compound	case	functional	remark	result
CpH* on HfN(100) (Hf/N termination)	-	rev-vdW-DF2	the program warned about an electronic state	nearest surface Hf distance from adsorbate C 2.40 Å; nearest surface Hf distance from adsorbate H 2.22 Å; longest carbon-carbon bond length in the adsorbate 1.57 Å
clean (101) facet of anatase-phase TiO2	ordered monolayer of the thiol C4H10S (R-SH → RS* + H*, R = butyl, H* on a surface anion), molecules packed at 3.45 per nm², 2 to a cell	optB88-vdW on rev-vdW-DF2 geometries	not checked against measurements; protons moved, so the layer isn't quite the equation's product	average reaction energy per adsorbate (uncoated surface and gas as reference, negative = favourable) -1.21 eV
pristine TiN(100)	surface Ti atom (bonded to 5 N, and to F of the adsorbate; 0.1 Å above the adsorbate-free surface's top heavy atom) beside reacted hexafluoroacetylacetone (enol) (split into C5H2F5O2 (on Ti) and F (on Ti)), areal coverage of 0.86 per square nanometer	PBEsol ΔSCF on r2SCAN+rVV10 geometries	its lab check passed, but had no case like this; other products may be lower	Ti 2p3/2 binding energy shift relative to the substrate peak 0.77 eV
alpha-Al2O3	Vac_Al, net spin moment: 1 μB for charge -2, 0 μB for charge -3	HISS	the carrier changes its orbital on the way; from an extrapolated curve; such barriers missed their lab check, and real ones can be far lower	classical hole trapping barrier from configuration-coordinate potential energy curves, defect charge -3 before capture 0.12 eV
gaseous HfCl2Br2	name: dibromodichlorohafnium	binary-encounter-Bethe (BEB) theory on Hartree-Fock orbitals with an ωB97M-V threshold	not checked against measurements; Hartree-Fock's electronic state may differ from DFT's	σ_max (total electron-impact ionization) 16.6 Å²; electron impact energy at maximum σ_ion 68 eV
added Co atom in a-SiCN:H (H content 39 at.%)	ground-state site in each structural model, averaged over models	PBEsol on r2SCAN geometries	not checked against measurements; the glass is a bond-switching model; inside a band	trap level E_t − E_v (+1/+2) -0.02 eV
regular network In-O bond near the interface of a-In2O3 with an a-HfO2 overlayer	0.5 Å into the amorphous In2O3 from interface 1, total charge 0, reaction: among the atoms of In-O + H2, a step that breaks In-O, In-O, In-O, In-O, In-O, In-O and H-H and forms In-O, In-O, In-O, In-H, In-H, In-O, In-O, In-O and O-H	HSE06 hybrid DFT	one path at one site in one model; may include a change elsewhere in the stack; not checked against measurements	energy of the initial state with respect to the neutral site plus free H2 1.14 eV; final-state energy relative to the isolated neutral site and gas-phase H2 0.29 eV
Hf0.5Zr0.5O2/SiO2 on Si(001)	mean line of the regular Si atoms inside the amorphous SiO2 on the channel's upper face in a stack	HSE06 ΔSCF	one small model of the interface; the frozen core made Si's shifts 12% too large in test molecules; includes this model's interface dipole	Si 2p chemical shift from the average binding energy in the bulk-like region of the elemental Si 3.72 eV